Simulation summary

| formula | system | functional | remark | gain of s electrons in the atom's sphere (relative to the same atom without the defect) |
|---|---|---|---|---|
| amorphous InGaZnO4 (cooled at 3 K/ps) | In atom (with a share of the trapped electrons; neighbours O at 2.14, 2.22 and 2.39 Å; nearest metal Ga at 3.22 Å; 4.11 Å from the defect) at interstitial H (charge -1; as a hydroxyl; nearest metals Ga at 2.3 Å, Ga at 2.5 Å, In at 2.7 Å, In at 2.9 Å and Ga at 2.9 Å) | r2SCAN | a learned potential made the glass; it may ionize in a larger cell; metals trap two of the electrons, and in HSE06 such forms are almost never as stable as charge +1; includes a lasting rearrangement of the glass | 0.32 |